DFT results

PtCoAl (space group P63/mmc) by DFT (r2SCAN) -> density of states within about 0.2 eV of the Fermi level 0.527 states/eV per atom, spin polarisation near the Fermi level -54.22 %, largest spin moment on one atom 1.389 μB
V2O (space group P-3m1) by DFT (r2SCAN) -> volume 10.4 Å³/atom
HfZr₃SiC₂ (space group Cmcm) by MACE-MPA-0 (machine-learned potential) -> energy of formation -0.80 eV/atom
K₂MgCl₂I₂ (space group I4/mmm) by DFT (LDA) -> hole mass (harmonic mean over directions) 0.902 m_e, shear modulus (Hill average) 11.93 GPa, Young's modulus (Hill average) 30.78 GPa, elastic constant C11 50.22 GPa, elastic constant C12 18.22 GPa
Zr7AlN2 (space group Fm-3m) by DFT (r2SCAN) -> density 6.245 g/cm³, mean distance to the nearest neighbour 2.446 Å, lattice constant a 9.036 Å, mean distance from the Zr site to its first shell of neighbours 2.727 Å
In4GaP3As2 (space group Imm2) by DFT (r2SCAN) -> hole mass (harmonic mean over directions) 0.130 m_e
Mg2Sn4CN (space group P-3m1) by PET-OMAD-S (machine-learned potential) (remark: without LO-TO splitting) -> top optical phonon 274 cm-1
GeSc₂S₄ (space group C2/m), cell parameters taken from GeIn₂S₄ by DFT-PBEsol -> mean electron mass 0.67 m_e
GeH₃Cl (space group Cmc2₁), at a pressure of 4 GPa by GLLB-SC -> mean electron mass 0.54 m_e
SrCuTe₂ (space group Cmcm) by DFT (r2SCAN) -> energy of formation -0.92 eV/atom
HfTa₂Se₄ (space group C2/m) by PET-OMat-S (machine-learned potential) -> lowest optical phonon at the zone centre (negative if imaginary) 78.33 cm⁻¹
V4GaS8 (space group F-43m), +1.5% biaxial strain in the (001) plane by LAK -> density of states within about 0.4 eV of the Fermi level 0.662 states/eV per atom
Zr₆Sn₃N₂ (space group C2/m) by MACE-MPA-0 (machine-learned potential) (remark: without LO-TO splitting) -> top optical phonon 421 cm-1
HfZr₃Mo₂Si₄ (space group Amm2) by DFT (r2SCAN) -> lattice constant a 3.783 Å, lattice constant b 9.481 Å, lattice constant c 9.470 Å, density 7.396 g/cm³, mean distance to the nearest neighbour 2.556 Å
V₂Mn₃CoPb₂ (space group R3m) by SG4 (remark: doubtful: the average over energy may be far from the value at the Fermi level itself, and can even change the other way) -> density of states within about 0.2 eV of the Fermi level 0.733 states/eV per atom
PbFBr, 2D sheet, cell parameters taken from PbFI by DFT (LDA) -> mean electron mass 0.49 m_e